DFT results

GaAlTeO$_6$ (P4$_2$nm, no. 102) was studied in DFT-r2SCAN, where its energy spacing of the two uppermost valence bands equals 0.46 eV. Within r²SCAN+rVV10, CuAs$_7$PS$_7$Br (P2$_1$/c, no. 14) is found to have a principal component of the electric field gradient at the copper site of 1.39 ×10²¹ V/m², an EFG asymmetry parameter η at the Cu site of 0.60, an absolute value of the nuclear quadrupole coupling constant of copper of 7.39 MHz, a highest NQR transition frequency for Cu of 3.91 MHz, a principal component of the electric field gradient at the phosphorus site of -10.8 ×10²¹ V/m² and an EFG asymmetry parameter η at the P site of 0.02. intermetallic Ni$_2$Au$_2$Zn$_3$ (C2/m, no. 12) was studied in DFT-r2SCAN, where its average Bader charge of Ni equals -0.03 e, its average Bader charge of Au equals -0.64 e and its average Bader charge of Zn equals 0.44 e. Experimentally, In2Te (phase not stated) has a density of 6.47 g/cm³. Within r²SCAN+rVV10, the indium telluride In$_2$Te (Cmcm, no. 63) is found to have a shear modulus μ of 16.5 GPa, a modulus of elasticity in tension of 42.7 GPa, a Poisson's ratio of 0.29, a mass density of 6.62 g/cm^3, a hydrostatic bulk modulus of 34.2 GPa and a universal anisotropy factor A$_U$ of 3.8. rhombohedral Cr$_2$S$_3$ was studied in DFT-r2SCAN, where its in-plane electron effective mass m*$_{ab}$ equals 1.6 m_0 and its c-axis electron effective mass equals 0.62 m_0. Within DFT-r2SCAN, intermetallic Ca$_2$Rh$_2$GaSn$_3$ (Cm, no. 8) is found to have an absorption cross section per unit volume of a small sphere in water from 400 to 700 nm of 20 μm²/μm³ and an absorption cross section per unit volume of a small sphere in water from 700 to 1350 nm of 7.5 μm²/μm³. Within DFT-r2SCAN, DyGaO3 (Pnma) (remark: 4f levels left out) is found to have an energy above the convex hull of 25 meV atom⁻¹ and a mass density of 8.51 g/cm^3. buckhornite (Pb$_2$BiAuTe$_2$S$_3$) was studied in DFT-HSE06, where its calculated SOC-corrected band gap equals 0.00 eV. the magnesium chromium hafnium sulfide MgCr$_2$HfS$_6$ (R3, no. 146) was studied in DFT-r2SCAN, where its electron band mass equals 1.20 m_0. Within r²SCAN+rVV10, Sc$_2$S$_2$BrCl (Pmm2, no. 25) is found to have a mean Bader atomic volume of scandium of 10.0 Å³, a mean Bader atomic volume of sulfur of 28.5 Å³, a mean Bader atomic volume of bromine of 36.5 Å³ and a mean Bader atomic volume of chlorine of 31.2 Å³. Within r²SCAN+U, PuSb$_4$O$_{12}$ (Im$\bar{3}$, no. 204) is found to have an occupation n_5p per Sb atom of 1.0, a normalized first moment of the occupied Sb 5p projected density of states about the VBM of -4.67 eV, an occupation n_2p per O atom of 5.0 and a normalized first moment of the occupied O 2p projected density of states about the VBM of -2.07 eV. the calcium magnesium ruthenium hydride Ca$_4$Mg$_4$Ru$_3$H$_{22}$ (P$\bar{4}$3m, no. 215) was studied in DFT-r2SCAN, where its electron effective mass m$_n$* (density of states) equals 0.67 m_0, its effective conduction band density of states (300 K) equals 1.4e+19 cm⁻³, its energy separation between the two lowest conduction bands equals 0.11 eV, its valence-band hole effective mass equals 9.8 m_0, its hole density-of-states effective mass equals 22 m_0 and its effective valence band density of states (300 K) equals 2.5e+21 cm⁻³. Within DFT-HSE06, the potassium thallium copper bromide KTlCuBr$_6$ (P1, no. 1) is found to have a maximum absolute local magnetic moment on Cu (atomic-sphere integration) of 0.58 Bohr magnetons. Within DFT-r2SCAN, Na$_2$(O$_2$)Cl (C2/m, no. 12) is found to have a valence band edge splitting ΔE$_v$ between spin channels of 0.54 eV and a fully spin-polarised energy range at the bottom of the conduction band of 3.57 eV. Within DFT-r2SCAN, the yttrium zinc telluride Y$_2$Zn$_2$Te (P$\bar{6}$m2, no. 187) is found to have a C11 of 119 GPa, a C12 of 42.6 GPa, a C13 of 50.5 GPa, a C33 of 91.2 GPa and a C44 of 46.2 GPa. 119Sn Mössbauer spectroscopy of intermetallic Sr$_3$Pd$_4$Sn$_4$ (Immm, no. 71) was studied in DFT-r2SCAN, where its average Mössbauer isomer shift (IS) referenced to CaSnO$_3$ or SnO$_2$ equals 1.87 mm/s.